Simulation summary

| compound | system | theory | remark | lower limit of log10 of the uptake rate on TiN(100) over that on SiO2 (150 °C) | lower limit of log10 of the uptake rate on TiN(100) over that on SiO2 (250 °C) | lower limit of log10 of the uptake rate on TiN(100) over that on SiO2 (350 °C) | upper limit of log10 of the uptake rate on TiN(100) over that on SiO2 (150 °C) | upper limit of log10 of the uptake rate on TiN(100) over that on SiO2 (250 °C) | upper limit of log10 of the uptake rate on TiN(100) over that on SiO2 (350 °C) |
|---|---|---|---|---|---|---|---|---|---|
| bare TiN(100) versus amorphous SiO2 with 4.1 OH per nm² | initial uptake of tricarbonyl(trimethylenemethane)ruthenium after the inhibitor 1-hexyne (100 Pa; a layer with a one-molecule gap in each cell wherever it stays), precursor at 10 Pa | transition-state theory on r²SCAN+rVV10 (no better than guessing on published processes) | this method missed its lab check on sticking probabilities; first steps on ideal surfaces, not a film's selectivity; one patch of a glass that a learned potential made; the limits are for a further step that takes 1 s or no time; the reference surface relaxed to a lower form; the slab has a lower form; this approach missed its lab check on selectivity; uptake on TiN(100) is rough | -8.3 | -9.0 | -9.5 | 4.6 | 5.5 | 6.9 |